Compound & Symmetry & System & Method & Remark & Result & measured \\
\hline
CdK$_2$O$_4$Si & I$\bar{4}$ & - & DFT-PBEsol & - & lowest zone-center optical phonon frequency (negative if imaginary) 60.82 cm-1; mean clamped-ion dielectric constant 3.030; isotropically averaged refractive index n(λ → ∞) 1.740; refractive index difference n$_e$ − n$_o$ -0.027 & - \\
beta-BaHfO$_8$P$_2$ & - & - & MACE-MPA-0 (machine-learned potential) & - & lowest zone-center optical phonon frequency (negative if imaginary) -39.52 cm-1 & - \\
NbW$_3$ & P4$_2$/mmc & - & PET-MAD-S 1.6 (machine-learned potential) & - & lowest zone-center optical phonon frequency (negative if imaginary) 105.3 cm-1 & - \\
6H-SiC & P63mc & at 2.5 GPa & DFT-r2SCAN & - & lowest zone-center optical phonon frequency (negative if imaginary) 147.6 cm-1; orientation-averaged phonon thermal conductivity at 300 K 380.9 W/m·K; lattice thermal conductivity perpendicular to the c axis at 300 K 430.7 W/m·K; lattice thermal conductivity κ$_L$ along c at 300 K 281.3 W/m·K; mean κ$_{lat}$ of the monoisotopic crystal at T = 300 K 433.1 W/m·K & SiC (6H, P63mc) at ambient pressure: thermal conductivity 5 W/(cm K), thermal conductivity 4.9 W/(cm K) (in the basal plane, 298 K), thermal conductivity 273 W/(m K) (single crystal, along c, 300 K, semi-insulating) \\
As$_2$Cd$_2$PSbSi$_2$ & C2 & [010] axis strained uniaxially by +2% & DFT-HSE06 & - & lowest zone-center optical phonon frequency (negative if imaginary) 51.76 cm-1 & - \\
C$_5$VW$_4$ & P$\bar{6}$m2 & - & DFT-PBEsol & - & lowest zone-center optical phonon frequency (negative if imaginary) 90.03 cm-1; basal-plane resistivity due to electron-phonon scattering at 300 K 20.21 μΩ cm; phonon-limited resistivity along the c axis at 300 K 75.21 μΩ cm; EPC constant λ 0.299; electronic mean free path at T = 300 K 9.484 nm & - \\
Hf3TiN & Pm-3m & - & DFT-PBEsol & - & lowest zone-center optical phonon frequency (negative if imaginary) 120.4 cm-1 & - \\
AlPd$_2$ & I4/mmm & with the lattice vectors of AlAu$_2$ & EAM (force field) & - & lowest zone-center optical phonon frequency (negative if imaginary) 129.3 cm-1 & - \\
RbRhSe$_2$ & R$\bar{3}$m & - & DFT-PBEsol & - & lowest zone-center optical phonon frequency (negative if imaginary) 74.70 cm-1 & - \\
InScSe$_2$ & R$\bar{3}$m & - & DFT-r2SCAN & - & lowest zone-center optical phonon frequency (negative if imaginary) 43.27 cm-1 & - \\
AlCu$_2$Mo & P4mm & - & DFT-PBEsol & - & lowest zone-center optical phonon frequency (negative if imaginary) 137.6 cm-1; basal-plane resistivity due to electron-phonon scattering at 300 K 13.07 μΩ cm; phonon-limited resistivity along the c axis at 300 K 19.31 μΩ cm; EPC constant λ 0.382; electronic mean free path at T = 300 K 9.165 nm & - \\
KAuCl2 & R-3m & - & PBEsol+D3(BJ) & doubtful: it relaxed to a cell whose proportions differ from the given one's by over 8% & lowest zone-center optical phonon frequency (negative if imaginary) 74.87 cm-1 & - \\
As$_3$B$_7$P$_2$Sb$_2$ & R3m & - & DFT-PBEsol & - & lowest zone-center optical phonon frequency (negative if imaginary) 63.75 cm-1 & - \\
AlHPRb & P6$_3$mc & (0001)-plane biaxial strain: -1.5% & PET-OMAD-S (machine-learned potential) & - & lowest zone-center optical phonon frequency (negative if imaginary) 62.72 cm-1 & - \\
AsGa$_4$P$_2$Sb & P3m1 & - & DFT-r2SCAN & - & lowest zone-center optical phonon frequency (negative if imaginary) 44.94 cm-1 & - \\
LuS$_4$Sc$_2$ & C2/m & - & PET-OMat-S (machine-learned potential) & - & lowest zone-center optical phonon frequency (negative if imaginary) 109.0 cm-1 & - \\
AgCuIn$_2$Se$_4$ & I$\bar{4}$ & - & DFT-r2SCAN & - & lowest zone-center optical phonon frequency (negative if imaginary) 38.52 cm-1 & - \\
LiNbO3-type MgO$_3$Ti & - & [11$\bar{2}$0] axis strained uniaxially by +2% & DFT-r2SCAN & - & lowest zone-center optical phonon frequency (negative if imaginary) 244.3 cm-1; mean clamped-ion dielectric constant 4.696; isotropically averaged refractive index n(λ → ∞) 2.167 & unstrained MgO3Ti (geikielite (hexagonal), R-3): refractive index 2.19 (mean index) \\
Fe2PtPd & P4/mmm & - & DFT-r2SCAN & - & lowest zone-center optical phonon frequency (negative if imaginary) 107.8 cm-1 & - \\
Ca$_6$S$_5$ & C2/m & - & PET-MAD-S 1.6+D3(BJ) (machine-learned potential) & - & lowest zone-center optical phonon frequency (negative if imaginary) 136.5 cm-1; orientation-averaged phonon thermal conductivity at 300 K 10.30 W/m·K; mean κ$_{lat}$ of the monoisotopic crystal at T = 300 K 10.58 W/m·K & - \\
MoNb$_3$Ru$_2$ & Cmmm & (001)-plane biaxial strain: -1.5% & PET-MAD-S 1.6 (machine-learned potential) & - & lowest zone-center optical phonon frequency (negative if imaginary) 116.3 cm-1 & - \\
SrCaNBr & R-3m & - & DFT-r2SCAN & - & lowest zone-center optical phonon frequency (negative if imaginary) 52.28 cm-1 & - \\
OTi$_6$ & P$\bar{3}$1m & [11$\bar{2}$0] axis strained uniaxially by +2% & DFT-r2SCAN & - & lowest zone-center optical phonon frequency (negative if imaginary) 152.7 cm-1 & - \\
AuLaSn & P6$_3$mc & (0001)-plane biaxial strain: +2% & DFT-PBEsol & - & lowest zone-center optical phonon frequency (negative if imaginary) 58.44 cm-1 & - \\
Al$_4$TaZr & F$\bar{4}$3m & - & DFT-PBEsol & - & lowest zone-center optical phonon frequency (negative if imaginary) 120.4 cm-1; EPC constant λ 0.314; electronic mean free path at T = 300 K 8.110 nm & - \\
ordered Sn$_{0.125}$Ge$_{0.125}$Si$_{0.75}$ & Pmm2 & under 1 GPa & DFT-HSE06 & - & lowest zone-center optical phonon frequency (negative if imaginary) 77.21 cm-1 & - \\
L21 AlNi$_2$Ta & - & under biaxial strain of +1% in the (001) plane, other dimensions fixed & DFT-HSE06 & - & lowest zone-center optical phonon frequency (negative if imaginary) 124.3 cm-1 & - \\
In3Ga2P2Sb3 & R3m & -1% uniaxial strain along [0001] & DFT-PBEsol & - & lowest zone-center optical phonon frequency (negative if imaginary) 26.45 cm-1 & - \\
zinc blende Si$_{0.5}$Ge$_{0.5}$ & F$\bar{4}$3m & +3.6% axial strain along [001] at fixed cross-section & Tersoff (force field) & - & lowest zone-center optical phonon frequency (negative if imaginary) 413.4 cm-1 & - \\
ordered Ge$_{0.25}$Sn$_{0.625}$Si$_{0.125}$ & Cmm2 & under biaxial strain of +3% in the (001) plane, other dimensions fixed & GFN1-xTB (tight binding) & doubtful: it relaxed to a cell whose proportions differ from the given one's by over 8% & lowest zone-center optical phonon frequency (negative if imaginary) 32.86 cm-1 & - \\
AsF$_6$NiRb & P3 & - & DFT-r2SCAN & - & lowest zone-center optical phonon frequency (negative if imaginary) 62.67 cm-1 & - \\
Ag2ZnPbS2Te2 & Fmm2 & - & PET-OMAD-S (machine-learned potential) & - & lowest zone-center optical phonon frequency (negative if imaginary) 36.78 cm-1 & - \\